{"formula": "AuGa5Te8", "sg": "C2", "case": "electrons", "xc": "HSE06 + spin-orbit coupling", "thermopower S with 1e+18 carriers/cm³ at room temperature [uV/K]": -282, "thermopower S with 1e+19 carriers/cm³ at room temperature [uV/K]": -132, "thermopower S with 1e+20 carriers/cm³ at room temperature [uV/K]": -53}
{"formula": "La(SeO₃)F", "sg": "P2₁/m, #11", "case": "p-type transport", "xc": "HSE06 + spin-orbit coupling", "thermopower S with 1e+18 carriers/cm³ at room temperature [uV/K]": 638, "thermopower S with 1e+19 carriers/cm³ at room temperature [uV/K]": 441, "thermopower S with 1e+20 carriers/cm³ at room temperature [uV/K]": 247, "thermopower S with 1e+21 carriers/cm³ at room temperature [uV/K]": 89}